Computed values

- HfNb6MoN8 (Pmm2): HISS density of states within about 0.4 eV of the Fermi level 0.130 states/eV per atom
- Ta4RhCo (P4/mcc), Al substituting for Co, 1 in 4: MS-PBEl density of states within about 0.4 eV of the Fermi level 0.869 states/eV per atom